Computed values

With transition-state theory on rev-vdW-DF2//r2SCAN+rVV10 (no better than guessing on published processes), we obtain for the initial uptake of tricarbonyl(trimethylenemethane)ruthenium after the inhibitor aniline (100 Pa; a layer with a one-molecule gap in each cell wherever it stays) on bare Ru(0001) compared with β-Si₃N₄(0001) terminated by 6.0 OH and 6.0 NH groups per nm² (partial pressure of the precursor: 10 Pa) (remark: this method missed its lab check on sticking probabilities; first steps on ideal surfaces, not a film's selectivity; the slab has a lower form; this approach missed its lab check on selectivity; uptake on Ru(0001) may be too high; uptake on hydroxylated Si3N4 may be too low) a lg of the uptake rate on Ru(0001) relative to that on hydroxylated Si₃N₄, at 150 °C of 15.1.